Calculated properties

When CaCr2S4 (#62) is calculated with HSE06, the theoretical energy band gap is 2.11 eV. When Cs9TaAs8I6 (#75) is calculated with DD-r2SCANH with spin-orbit coupling, the theoretical energy band gap is 3.78 eV. We ran r2SCAN on CoPd2Zn3 (#123) and found that its theoretical energy band gap is 0.00 eV. We ran HSE06 on K3SnOF5 (#4) and found that its theoretical energy band gap is 4.85 eV. When AgFe3S5 (P21) is calculated with HSE06, the theoretical energy band gap is 1.63 eV. When PdF2-type magnesium fluoride is calculated with r2SCAN0, the theoretical energy band gap is 10.95 eV. When MgF2 (P42/mnm) is measured, the optical gap is 11.8 eV (single crystal). We ran HSE06 on SrHo2O4 (Pnma) (remark: 4f levels left out) and found that its theoretical energy band gap is 5.27 eV. When Y2TaPdS6 (R-3m) is calculated with r2SCAN+rVV10, the theoretical energy band gap is 0.00 eV. When Be2SiON2 (#26) is calculated with r2SCAN, the theoretical energy band gap is 6.01 eV. We ran HSE06 on MgBeWMoN4 (#160) and found that its theoretical energy band gap is 0.71 eV. We ran GW (G0W0@HSE06) on KGa3Te8Cl12 (#155) (start: HSE06) and found that its theoretical energy band gap is 2.98 eV. We ran HSE06 on Ca2Fe6O11 (#166) and found that its theoretical energy band gap is 4.09 eV. We ran HSE06+D3 on BN (P63mc) and found that its theoretical energy band gap is 7.06 eV. As measured, BN (phase not stated) has a band gap of 6.0 eV. When BiAl2Se5 (#166) is calculated with r2SCAN+rVV10, the theoretical energy band gap is 0.00 eV. When MoGe3P5 (P21/m) (no spin) is calculated with r2SCAN+rVV10, the theoretical energy band gap is 0.00 eV. When CuHgPCl (#14) is calculated with r2SCAN+rVV10, the theoretical energy band gap is 0.00 eV. When HoMnPS (P3m1) is calculated with r2SCAN+rVV10 (remark: 4f levels left out), the theoretical energy band gap is 0.96 eV. When Mg2Sc2Se5 (P2/m) is calculated with r2SCAN+rVV10, the theoretical energy band gap is 1.06 eV. When Li2Ti2VN5 (#14) is calculated with r2SCAN, the theoretical energy band gap is 0.87 eV. We ran r2SCAN on Hf2Zr2Mo3Mn5 (#187) and found that its theoretical energy band gap is 0.00 eV. We ran r2SCAN+rVV10 on AuHgAs (#74) and found that its theoretical energy band gap is 0.00 eV. When Si6B7P7H36 (#3) is calculated with DD-r2SCANH, the theoretical energy band gap is 8.16 eV. When CaMgFeTe3 (#8) is calculated with r2SCAN, the theoretical energy band gap is 0.00 eV. We ran r2SCAN+U on AgTiO2 (#36) and found that its theoretical energy band gap is 0.00 eV. We ran r2SCAN on Ba5B29O4 (#14) and found that its theoretical energy band gap is 0.09 eV. We ran r2SCAN on Zn3GaN3 (Pmn21) and found that its theoretical energy band gap is 0.21 eV. When ZnAl2SiO6 (#162) is calculated with r2SCAN, the theoretical energy band gap is 5.06 eV. When Be5Te3Se2 (I-4m2) is calculated with HSE06, the theoretical energy band gap is 2.66 eV. When AlTa3N6 (#148) is calculated with r2SCAN, the theoretical energy band gap is 2.19 eV. We ran HSE06 on Al3O5H (#15) and found that its theoretical energy band gap is 8.04 eV. We ran r2SCAN+rVV10 on AgCrVSe4 (#74) and found that its theoretical energy band gap is 0.00 eV. We ran HSE06 on K2Hg(TeO3)2 (#2) and found that its theoretical energy band gap is 4.09 eV.